Simulation summary

crystal & symmetry & functional & remark & result \\
\hline
YNi4P2 & R-3m & r2SCAN & - & absorption of a small sphere in water (400 to 700 nm) 23 μm²/μm³; absorption of a small sphere in water (700 to 1350 nm) 6.8 μm²/μm³ \\
K2UCl4F2 & P-1 & HSE06 & - & theoretical least direct gap 3.61 eV \\
Ti2Rh5Pt & Pbam & r2SCAN & - & interband ε2 (3 eV) 29; interband ε2 (5 eV) 6.3 \\
antiperovskite Fe$_3$PtN & - & r2SCAN & - & colour CIELAB (L*) 75; colour CIELAB (a*) 1; colour CIELAB (b*) -2; colour CIELAB (C*) 2 \\
Sr$_2$IrIn & Amm2 & r2SCAN & - & reflectance (450 nm) 51 %; reflectance (550 nm) 50 %; reflectance (633 nm) 47 %; reflectance (650 nm) 47 % \\
MnPt5As & P4/mmm & r2SCAN & metallic, and in good metals electrons carry most of the heat & bulk over shear modulus 2.85; longitudinal sound speed 4.31 km/s; transverse sound speed 2.11 km/s; mean sound speed 2.37 km/s; Debye temperature 281 K; minimum lattice thermal conductivity 0.75 W/(m K) \\
Rb3ZrS3 & C2/m & r2SCAN+rVV10 & - & electrons per atom (filled shells, Rb 4p) 6.0; band centre from the valence band top (filled shells, Rb 4p) -12.90 eV; electrons per atom (filled shells, Zr 4d) 3.0; electrons per atom (filled shells, S 3p) 5.0; band centre from the valence band top (filled shells, S 3p) -3.82 eV \\
YbBi2O4I & P4/mmm & r2SCAN & - & electron effective mass 28.00 m_e \\
Ti4Mn3Cu & P4/mmm & r2SCAN & - & interband ε2 (0.5 eV) 60; interband ε2 (0.75 eV) 37; interband ε2 (1 eV) 34; interband ε2 (1.25 eV) 28; interband ε2 (1.5 eV) 25; interband ε2 (2 eV) 23 \\
Tl$_2$AgNp$_2$Se$_6$ & P$\bar{1}$ & r2SCAN+rVV10 & - & states at the Fermi level 0.62 per eV per atom \\
C38H34Br2P2Pd & P-1 & r2SCAN+rVV10 & - & nearest neighbours (C–H) 1.08 Å; nearest neighbours (C–C) 1.38 Å; nearest neighbours (C–P) 1.81 Å; nearest neighbours (Pd–P) 2.35 Å; nearest neighbours (Pd–Br) 2.45 Å \\
C$_{17}$H$_{12}$Mn$_2$O$_5$ & Pmn2$_1$ & r2SCAN+rVV10 & - & energy above hull 300 meV/atom; cohesive energy 5.26 eV/atom; density 1.90 g/cm³ \\